Simulation summary

SCAN+rVV10 predicts that Ca<sub>5</sub>Ga<sub>4</sub>P<sub>8</sub>Sr in C2 (remark: doubtful: it includes the strain energy of another functional's geometry) has an enthalpy of mixing ΔH<sub>mix</sub> from the C2/c end members Sr<sub>3</sub>Ga<sub>2</sub>P<sub>4</sub> and Ca<sub>3</sub>Ga<sub>2</sub>P<sub>4</sub> of 17.07 meV atom⁻¹.